Calculated properties

crystal & symmetry & system & functional & remark & surface energy [J/m2] \\
\hline
MgNb$_2$O$_5$(001) surface & Cmcm & 14.7 Å thin film & GGA-PBEsol & - & 0.7 \\
MnCo & P-6m2 & (11-20) surface, 4.9 Å film & GGA-PBE & doubtful: it includes the strain energy of another functional's geometry & 3.3 \\
Hf2Ta3C5 & I4/mmm & (110) surface, 6.8 Å film & GGA-PBE & - & 1.5 \\
ZrTiN$_2$(10-10) surface & R-3m & 5.4 Å thin film & GGA-PBE & - & 2.5 \\
HfWO$_4$(010) surface & Cmmm & 13.9 Å thin film & MACE-MPA-0 (machine-learned potential) & - & 1.0 \\
MgSb$_2$(010) surface & P2$_1$/m & 10.1 Å thin film & GGA-PBEsol & - & 0.5 \\
PbCdTe$_2$(11-20) surface & R-3m & 6.6 Å thin film & GGA-PBE & doubtful: it includes the strain energy of another functional's geometry & 0.3 \\
epsilon-FeSi & P213 & (001) surface, 6.7 Å film & GGA-PBE & doubtful & 2.4 \\
Mg$_5$ZnO$_6$(010) surface & Cmmm & 19.0 Å thin film & MACE-MPA-0+D3(BJ) (machine-learned potential) & - & 1.2 \\
tetragonal AgInSe$_2$(110) surface & - & 8.6 Å thin film & rev-vdW-DF2 & doubtful: it includes the strain energy of another functional's geometry & 0.4 \\
zinc-blende AlN(110) surface & - & 9.3 Å thin film & MEAM (force field) & - & 1.8 \\
SnGe4C & P3m1 & (11-20) surface, 7.8 Å film & PBE+rVV10L & doubtful: it includes the strain energy of another functional's geometry & 0.5 \\